First-principles data

According to HSE06, CaLa2P (space group R-3m) (remark: doubtful: it includes the strain energy of another functional's geometry) has a formation energy of -0.86 eV atom⁻¹. At the r2SCAN+D3(BJ) level, La6SbAs2Br6 (space group P-31m) shows a formation energy of -2.12 eV atom⁻¹.